At the PBE level, Ba3Hf2SnO9 (P4/mmm) (remark: doubtful: it includes the strain energy of another functional's geometry) shows a formation enthalpy of -3.0 eV atom⁻¹.
According to PET-OMat-S (machine-learned potential), ZrTa (P4/mmm) has a formation enthalpy of 0.2 eV atom⁻¹.